formula & space group & case & functional & result \\
\hline
ZrNiAl-type LaPtSn (10-10) & - & terminated by La over Pt & r²SCAN & half the trace of the surface stress tensor (tensile positive) 1.4 N/m \\
Ba₅LaS₆ (131) & C2/m & terminated by S over Ba₅LaS₄ & r2SCAN+rVV10 & displacement of surface sulfur atoms away from the middle of the slab -0.13 Å \\